Simulation summary

Sn2Ge2SeTe3, sheet, -0.8% biaxial strain in its plane by r2SCAN+rVV10 (remark: doubtful) => E_vac − E_VBM 3.84 eV
Hf2ZrS4Se2, sheet, +3.2% uniaxial strain along a shortest lattice vector by DFT-PBEsol => E_vac − E_VBM 6.08 eV